Computed values

crystal & symmetry & case & method & result \\
\hline
ZrTi3O8 & C222 & - & SevenNet-0 (machine-learned potential) & average volume per atom 12.5 Å3/atom \\
InO$_6$Sc$_3$ & #8 & - & GGA-PBE & hole eff. mass (directional harmonic avg.) 2.789 m_e \\
NiRu & R-3m & - & GGA-PBE & density of states within about 0.2 eV of the Fermi energy 1.309 states/eV per atom; mean Fermi velocity ⟨v$_F$⟩ 3.707 10⁵ m/s \\
O$_6$Pb$_2$TiZr & #225 & - & GGA-PBE & electron effective mass m* 0.74 m_e \\
ScYSi2O7 & C2 & - & PBE0 & theoretical energy gap 7.55 eV \\
BaLuMn$_2$O$_6$ & #65 & - & PBE+U & ΔH$_f$ -2.69 eV/atom \\
YTaBr7Cl & P1 & -1.2% biaxial strain in the (100) plane & PET-OMat-S+D3(BJ) (machine-learned potential) & average volume per atom 32.2 Å3/atom \\
C$_2$MoV & #123 & on the lattice of VNbC2 & GGA-PBE & density of states within about 0.2 eV of the Fermi energy 0.617 states/eV per atom; mean Fermi velocity ⟨v$_F$⟩ 5.017 10⁵ m/s; Voigt–Reuss–Hill shear modulus 168.6 GPa; Young's modulus E in the Hill approximation 415.1 GPa; elastic stiffness coefficient c$_{11}$ 477.5 GPa; elastic stiffness coefficient c$_{12}$ 163.3 GPa \\